{"compound": "MoO2Cl2* → MoO2Cl* + Cl* on the Si-terminated Mo5Si3(110) surface", "method": "r²SCAN+rVV10//rev-vdW-DF2", "remark": "this method puts whole depositions too far uphill", "ΔE_rxn (species adsorbed separately) [eV]": -0.76}
{"compound": "a-InGaZnO4 (cooling rate 3 K/ps)", "system": "Zn atom (bonded to 4 O at 1.93 to 2.03 Å), quenched sample no. 2, free of defects", "method": "LAK on r²SCAN geometries", "remark": "such values missed their lab check; a learned potential made the glass", "C_Q(⁶⁷Zn) [MHz]": 14.5}
{"compound": "Si(110):H", "system": "neutral Al atom on Si's site, calculated in a cell of 1.25 square nanometers", "method": "HSE06-D3(BJ)//r²SCAN+rVV10", "remark": "its k-points omit Γ, so the gap may be too wide", "calculated gap of the thin slab with its surface states (with Al in the top atomic layer, without that site's H) [eV]": 1.86, "highest occupied level of the slab (with Al in the top atomic layer, without that site's H, relative to vacuum) [eV]": -5.16, "lowest unoccupied level of the slab (with Al in the top atomic layer, without that site's H, relative to vacuum) [eV]": -3.30}
{"compound": "Si(100)-(2×1):H with one H per dimer atom", "system": "reaction Si-H* + TiI4 → Si-TiI3* + HI, cell footprint 1.18 nm²", "method": "HSE06-D3(BJ)//r²SCAN+rVV10", "remark": "not checked against measurements", "reaction energy to the adsorbed products, relative to the separated reactants [eV]": 0.19, "overall energy change of reaction from isolated reactants to isolated products [eV]": 0.60, "E_des of the gaseous product [eV]": 0.41}
{"compound": "wurtzite aluminium nitride", "space_group": "P6_3mc", "system": "B–Si complex (B_Al–Si_Al), ground-state configuration in each charge state", "method": "DD-r²SCAN", "remark": "not checked against measurements", "defect relaxation volume in charge state -1 at E_F = E_VBM [Å^3]": -4.7, "relaxation volume in charge state -1 with the Fermi level at the conduction band minimum [Å^3]": -11.7, "biaxial strain coefficient of the formation energy ((001) plane, tensile strain positive) in charge state -1, Fermi energy at the valence-band maximum [meV/%]": -1, "strain sensitivity of the defect formation energy under [100] uniaxial tensile stress, signed minimum over orientations (q = -1, Fermi level at VBM) [meV/%]": -61, "max. dE_f/dε over orientations (uniaxial stress ∥ [100], tensile ε > 0, q = -1, E_F = E_VBM) [meV/%]": 92}
{"compound": "model 2 of the a-SiO2/a-InGaZnO4 interface with a nearby oxygen vacancy", "system": "2.3 Å into the amorphous InGaZnO4 from interface 1, total charge 0, reaction: the O vacancy + H2 → 2 H on its cations", "method": "r²SCAN+rVV10 + transition-state theory with a kT/h prefactor", "remark": "one path at one site in one model; not checked against measurements", "lg(k_f/s⁻¹), ZPE-corrected, at 125 °C": 3.0, "lg(k_f/s⁻¹), ZPE-corrected, at 400 °C": 7.3, "log10(k_rev/s⁻¹) with zero-point energy correction at 125 °C": -6.8, "log10(k_rev/s⁻¹) with zero-point energy correction at 400 °C": 1.5}
{"compound": "the gas-phase reaction AuCl(PMe3) → AuCl + PMe3", "method": "a collision-limit estimate on r²SCAN-D4//PBE0-D3(BJ)", "remark": "not checked against measurements", "upper limit of log10 k∞ (k∞ in s⁻¹) at 200 °C": -16.8, "upper limit of log10 k∞ (k∞ in s⁻¹) at 300 °C": -10.7, "upper limit of log10 k∞ (k∞ in s⁻¹) at 400 °C": -6.4}
{"compound": "aqueous-phase scission by H3PO4 of the Al–N linkage in the [Al(OH)3–NH2]⁻ cluster representing AlN in basic solution", "system": "3 additional explicit waters, etchant concentration 1 mol/L, via initial coordination of the entering group to the metal", "method": "r²SCAN-D4/SMD//B3LYP-D4", "remark": "this method missed its lab check; the metal has fewer neighbors than in many solids, so may react far more easily than its film; the metal may hold too few waters; ωB97M-V's barriers on metals are below measured ones", "overall free-energy barrier ΔG‡ (25 °C, largest climb from the reactants or any earlier minimum) [kJ mol⁻¹]": 24.0, "log10 of the pseudo-first-order Eyring rate constant per bond in s⁻¹ at 25 °C and 1 mol/L etchant": 8.6}
{"compound": "β-Ga2O3", "space_group": "C2/m", "system": "vacancy of Ga, on the Ga site with 4 O neighbours at a mean 1.84 Å, net spin 2 μB at charge -1 and 1 μB at charge -2, in a metastable form at charge -2", "method": "HSE", "remark": "one charge is never the lowest (negative U)", "double acceptor level (−1/−2) above E_v [eV]": 2.20, "double acceptor level (−1/−2) below E_c [eV]": 2.00}
{"compound": "vapor-phase Rh(OAc) splitting into one rhodium atom and OAc", "method": "ωB97M-V//ωB97X-D3(BJ)", "remark": "not checked against measurements; a ground state's spin is unsure; an atom's spin-orbit lowering may be too small", "ΔE_diss(0 K) [eV]": 3.85}
{"compound": "NH3 on N-precovered Rh(111) (6.0 N/nm²)", "system": "1.01 nm² of surface per periodic cell", "method": "r²SCAN+rVV10//rev-vdW-DF2", "remark": "the same calculation in rev-vdW-DF2 missed its lab check on clean surfaces; the layer has a lower arrangement that the search missed; the slab's lower magnetic state isn't used", "adsorbate binding energy (negative = attractive) [eV]": -1.54, "adsorption energy relative to that on the clean surface (positive = destabilized) [eV]": -0.28}
{"compound": "the gas-phase dissociative ionization e⁻ + ScH2(NH2) → ScH2⁺ + NH2 + 2 e⁻", "method": "CCSD(T)//ωB97X-D3(BJ)", "remark": "not checked against measurements; a ground state's spin is unsure", "thermochemical threshold E_th(0 K) [eV]": 11.27}
{"compound": "the gas-phase ion-pair formation e⁻ + Bi(SH)2 → Bi(SH)⁺ + SH⁻ + e⁻", "method": "CCSD(T)//ωB97X-D3(BJ)", "remark": "not checked against measurements", "thermochemical threshold E_th(0 K) [eV]": 7.40}
{"compound": "bare Cu2O(111) surface", "system": "surface O atom (bonded to H and 3 Cu; 0.1 Å below the adsorbate-free surface's top heavy atom) beside reacted HCl (split into Cl (on Cu) and H (on O)), θ = 0.81 nm⁻²", "method": "r²SCAN ΔSCF on r²SCAN+rVV10 geometries", "remark": "its lab check passed, but had no case like this; another termination may be more stable; the surface is metastable, as it has a lower form; includes a rearrangement of the slab; other products may be lower", "O 1s binding energy (referenced to the vacuum level of the adsorbate-free surface, calibrated to one measured line) [eV]": 537.93, "XPS chemical shift of O 1s from the substrate component [eV]": 2.20, "O 1s BE shift from the substrate line (initial-state part only) [eV]": 1.05, "core-hole screening contribution to the O 1s BE shift relative to the substrate signal [eV]": 1.15}
{"compound": "hexagonal La2O3", "space_group": "P-3m1", "system": "Zn on La's site, net spin 0 μB at charge -1 and 1 μB at charge -2", "method": "DD-r²SCAN", "remark": "one charge is never the lowest (negative U)", "mass-weighted atomic displacement between the relaxed -1 and -2 charge states [amu^½ Å]": 6.47, "largest single-atom relaxation between charge states -1 and -2 [angstrom]": 0.69}
{"compound": "the reaction N(CH3)3* → CH3N(CH2)CH3* + H* on Al/Sc-terminated Al3Sc(111)", "method": "optB88-vdW//rev-vdW-DF2", "remark": "not checked against measurements", "ΔE_rxn (species adsorbed separately) [eV]": 0.00}
{"compound": "monoclinic hafnium dioxide", "system": "Ru interstitial, charge +1, spin 1/2, about Ci symmetry, nucleus: Hf with 7 O at 2.04 to 2.24 Å, 7.03 Å from the atom with the most spin, mean of 2 alike", "method": "HSE", "remark": "hardly checked against measurements for such a metal; the isotropic part lacks core polarization", "¹⁷⁷Hf Fermi contact hyperfine interaction [MHz]": 1.33, "dipolar ¹⁷⁷Hf hyperfine coupling constant T (A∥ = a_iso + 2T) [MHz]": 0.06}
{"compound": "wurtzite Al0.67Sc0.33N doped with 16.7% Ga on the cation sites", "system": "(0001) film with ε_xx = ε_yy = -3% in the film plane, one Al24Sc16Ga8N48 SQS supercell, all dipoles reversed together via the layered hexagonal structure", "method": "r²SCAN+rVV10", "remark": "this method missed its lab check; real films switch at far lower fields", "E_c (intrinsic, max. path slope, forward) [MV/cm]": 37.0, "backward-switching intrinsic E_c, from the steepest gradient of the energy–polarization path [MV/cm]": 37.6}
{"compound": "B2 ruthenium monoaluminide", "system": "Si-for-Al substitution", "method": "GGA-PBEsol", "remark": "not checked against measurements", "change in defect formation energy at -1.5% volumetric strain under hydrostatic deformation [meV]": -47, "change in defect formation energy at +1.5% volumetric strain under hydrostatic deformation [meV]": 46, "strain-induced change in formation energy, (001) biaxial strain of -2% [meV]": -56, "strain-induced change in formation energy, (001) biaxial strain of +2% [meV]": 74, "ΔE_f at -1% strain under uniaxial stress along [100] [meV]": -10, "ΔE_f at +1% strain under uniaxial stress along [100] [meV]": 12}
{"compound": "Pd(110)/wz-AlN(0001)/Pd(110) heterostructure under short-circuit conditions", "system": "8 cation planes thick, fcc Pd strained to fit the film, abrupt single-domain model, at the interface that the polarization points away from", "method": "r²SCAN+rVV10", "remark": "not checked against measurements", "distance between the film's outermost cation plane and the first electrode plane [angstrom]": 2.42, "interface-plane rumpling on the electrode side [angstrom]": 0.22, "QTAIM charge per unit area on the closer half of the electrode [e/nm²]": 1.66, "average Bader charge per N atom in the film's outermost N layer [e]": -2.00, "furthest extent of the film's nitrogen beyond its last cation layer towards the electrode [angstrom]": 0.53}
{"compound": "reaction H2* + O* → OH* + H* on Ru/Si-terminated CsCl-type RuSi(110)", "method": "harmonic transition-state theory on rev-vdW-DF2", "remark": "this method missed its lab check on barriers", "200 °C forward rate constant per site at unit coverages, log10(k/s⁻¹)": 4.9, "300 °C forward rate constant per site at unit coverages, log10(k/s⁻¹)": 6.3, "400 °C forward rate constant per site at unit coverages, log10(k/s⁻¹)": 7.2, "log10(k_rev/s⁻¹) at 300 °C, per site at unit coverages": 5.5}
{"compound": "wurtzite Al0.75Sc0.25N doped with 4.17% B on the cation sites", "system": "unstressed, disorder represented by a single Al34Sc12B2N48 quasirandom cell", "method": "r²SCAN+rVV10", "effective number of nearest neighbors of N": 3.7, "mean bond length around N [angstrom]": 1.907}
{"compound": "4H-carborundum", "system": "vacancy–F complex (V_Si–F_i), 4H polytype, charge -2, spin 1/2, on the quasi-cubic site of Si, about Cs symmetry, nucleus: C with 4 Si at 1.86 to 1.90 Å, 2.86 Å from the atom with the most spin, mean of 2 alike", "method": "r²SCAN on HSE06 geometries", "remark": "in a test radical the isotropic part was over 25% off the all-electron value", "isotropic HFCC for ¹³C [MHz]": 18.0, "axial component b of the carbon-13 hyperfine tensor (A∥ = a + 2b) [MHz]": 4.04}
{"compound": "polar orthorhombic (Pca21) Hf0.5Zr0.5O2 with Ce on 6.25% of the cation sites", "system": "coherently strained (001) film, +1% biaxial, disorder represented by one Hf15Zr15Ce2O64 quasirandom cell, single ferroelectric domain, 1-axis long, 3-axis parallel to the fluorite-referenced polarization", "method": "r²SCAN+rVV10", "remark": "not checked against measurements", "d33,f (clamped film, out-of-plane) [pm/V]": -5.29}